| Crystal | System | Method | Shortest Te–O(carboxyl) bond length [Å] | max r(Te–O) for bound carboxyl O [Å] | Te–O(oxido) bond length [Å] | d_min(Te–OH) [Å] | Longest Te–O(hydroxo) distance [Å] |
|---|---|---|---|---|---|---|---|
| [TeO(C2H3O2)2(OH)3]⁻ in aqueous solution | octahedral, singlet, ligand bound by 2 carboxyl O; ligand, in any protonation state: acetate | B3LYP-D4/C-PCM with no outer waters | 2.117 | 2.150 | 1.837 | 1.956 | 1.982 |